Calculated properties

r2SCAN meta-GGA predicts that Ti2V2Ga (space group C2/m) has a formation energy of -0.19 eV per atom.
r2SCAN meta-GGA predicts that MgNbCoIr (space group F-43m) has a colour CIELAB (L*) of 78, a colour CIELAB (a*) of 1, a colour CIELAB (b*) of -5 and a colour CIELAB (C*) of 5.
r2SCAN meta-GGA predicts that Ta6NiGa2 (space group P-62m) has a states at the Fermi level of 0.50 per eV per atom.
r²SCAN+rVV10 gives Fr2KYbCl6 (space group Fm-3m) a formation energy of -2.42 eV per atom.
r²SCAN+rVV10 predicts that TaH6C2O2Br3 (space group P-1) has a mean electron effective mass of 20.00 electron masses.
r2SCAN meta-GGA predicts that Yb5Fe4Al17Si6 (space group P4/mmm) has a nearest neighbours (Fe–Si) of 2.34 Å, a nearest neighbours (Fe–Al) of 2.53 Å, a nearest neighbours (Al–Al) of 2.54 Å, a nearest neighbours (Yb–Si) of 2.86 Å and a nearest neighbours (Yb–Al) of 2.89 Å.
r²SCAN shifted to the HSE06 gap gives Li2TlPS4 (space group I-42m) an onset of direct absorption at 1 per μm of 3.38 eV, a calculated onset above band gap of 0.47 eV, an onset of direct absorption at 10 per μm of 3.61 eV, a direct absorption at 589 nm of 0.00 per μm and an efficiency of an ideal solar cell 0.5 μm thick by direct absorption of 1.8 %.
r2SCAN meta-GGA gives Sc4Ni3Ru (space group P4/mmm) a unscreened plasma energy of free electrons of 5.16 eV, a least unscreened plasma energy over polarisations of 4.86 eV, a lowest plasmon of 12.82 eV, a plasmonic quality −ε1/ε2 at 633 nm of 0.13, a sunlight absorbed by an opaque piece of 42 % and a daylight through a 10 nm film of 43 %.
r2SCAN meta-GGA gives Ba2LuAuO6 (space group Fm-3m) a formation energy of -2.32 eV per atom.
r2SCAN meta-GGA gives Sc3CoB7 (space group Cmcm) a resistivity times mean free path along worst axis of 36.3 ×10⁻¹⁶ Ω m².
r2SCAN meta-GGA gives Ca2LaZn2Ga2 (space group R-3m) a mean Bader charge (Ca) of 1.27 e, a mean Bader charge (La) of 1.42 e, a mean Bader charge (Zn) of -0.65 e and a mean Bader charge (Ga) of -1.32 e.
r²SCAN+U gives Ba2Fe2AlF11 (space group P32) a bulk modulus of 57 GPa.
r2SCAN meta-GGA predicts that Y2MnO2Se2 (space group C2/m) has an energy above hull of 72 meV/atom, a cohesive energy of 5.81 eV/atom and a density of 5.57 g/cm³.
r2SCAN meta-GGA gives Sc4Au5Zn (space group P4/mmm) an electrons per atom (filled shells, Sc 3d) of 1.9, a band centre from the Fermi level (filled shells, Sc 3d) of -2.57 eV, an electrons per atom (filled shells, Au 5d) of 9.6, a band centre from the Fermi level (filled shells, Au 5d) of -5.23 eV, an electrons per atom (filled shells, Zn 3d) of 10 and a band centre from the Fermi level (filled shells, Zn 3d) of -7.82 eV.
HSE06 hybrid DFT predicts that Zn(VO)2(PO4)2 (space group Fdd2) has a sizes of the largest moments within atomic spheres (V) of 0.73 μB and a sizes of the largest moments within atomic spheres (O) of 0.10 μB.
r2SCAN meta-GGA predicts that MgCr2V2S8 (space group Imm2) has an electron density of states mass of 4.7 m_e, an effective density of conduction states at 300 K of 2.6e+20 per cm³, a distance to the next conduction band of its spin of 0.00 eV, a distance to the conduction bottom of the other spin of 0.38 eV, a hole mass of 3.7 m_e and a hole density of states mass of 2.7 m_e.
r2SCAN meta-GGA gives YbAuSn (space group Imm2) an electrons per atom (filled shells, Yb 5d) of 1.9, a band centre from the Fermi level (filled shells, Yb 5d) of -3.73 eV, an electrons per atom (filled shells, Yb 4f) of 13.8, a band centre from the Fermi level (filled shells, Yb 4f) of -0.24 eV, an electrons per atom (filled shells, Au 5d) of 9.6 and a band centre from the Fermi level (filled shells, Au 5d) of -5.05 eV.
r²SCAN+rVV10 predicts that K2NiVS4 (space group Fddd) has an energy above hull of 0.0 meV/atom, a cohesive energy of 4.17 eV/atom and a density of 2.77 g/cm³.
HSE06 hybrid DFT gives Ca5Ta4O15 (space group P-3m1) a calculated least direct gap of 4.59 eV, a calculated band gap with spin-orbit coupling of 4.43 eV and a calculated least direct gap with spin-orbit coupling of 4.48 eV.
r²SCAN+rVV10 gives C9H13NO6 (space group P21) a field gradient Vzz (N) of -9.72 ×10²¹ V/m², a field gradient's asymmetry (N) of 0.07, a quadrupole coupling size (N) of 4.80 MHz and a highest NQR line (N) of 3.69 MHz.
r2SCAN meta-GGA gives CsRbTlSb (space group Imm2) a r2SCAN gap without the coupling of 0.14 eV.
r2SCAN meta-GGA gives SrSO3 (space group P21/m) a quadrupole coupling size (S) of 34.2 MHz and a highest NQR line (S) of 17.1 MHz.
r2SCAN meta-GGA predicts that TiGe2O6 (space group C2/c) has a shear modulus of 54.2 GPa, a Young's modulus of 137 GPa, a Poisson ratio of 0.26, a density of 4.15 g/cm³, a hydrostatic bulk modulus of 95.4 GPa and a universal anisotropy index of 0.14.
r2SCAN meta-GGA gives Y2Mn2C3 (space group C2/m) a bulk modulus of 135 GPa.
r2SCAN meta-GGA gives MgGa (space group I41/a) an elastic constant (C16) of -7.1 GPa.
r2SCAN meta-GGA gives L21 Ru2HfAl a volume of 15.1 Å³ per atom.
r2SCAN meta-GGA predicts that Mg3HfIn4 (space group I4/mmm) has an electrons per atom (filled shells, Hf 5d) of 3.3, a band centre from the Fermi level (filled shells, Hf 5d) of -2.05 eV, an electrons per atom (filled shells, In 5s) of 1.3, a band centre from the Fermi level (filled shells, In 5s) of -5.89 eV, an electrons per atom (filled shells, In 5p) of 2.7 and a band centre from the Fermi level (filled shells, In 5p) of -3.19 eV.
HSE06 hybrid DFT gives Cs2AgGaCl6 (space group Fm-3m) a calculated band gap of 2.30 eV.
r²SCAN+U gives TlSrPuBr6 (space group P-31c) a nearest neighbours (Pu–Br) of 2.89 Å, a nearest neighbours (Sr–Br) of 3.05 Å and a nearest neighbours (Tl–Br) of 3.35 Å.
r²SCAN+rVV10 predicts that La8GeBi3Te4 (space group R-3m) has a shear modulus of 31.3 GPa, a Young's modulus of 79.4 GPa, a Poisson ratio of 0.27, a density of 6.99 g/cm³, a hydrostatic bulk modulus of 56.8 GPa and a universal anisotropy index of 2.0.
r2SCAN meta-GGA gives La2Pd3Ge5 (space group Ibam) a plasma frequency of 3.07 eV, a rms Fermi velocity of 4.30 ×10⁵ m/s, a resistivity times mean free path of 25.0 ×10⁻¹⁶ Ω m², a lowest plasma frequency of 2.28 eV, a highest plasma frequency of 3.62 eV and a resistivity times mean free path along best axis of 19.3 ×10⁻¹⁶ Ω m².
r²SCAN+rVV10 predicts that CuGaI3Cl (space group P1) has a band centre from the valence band top (filled shells, I 5p) of -2.52 eV, an electrons per atom (filled shells, Cl 3p) of 5.4 and a band centre from the valence band top (filled shells, Cl 3p) of -3.81 eV.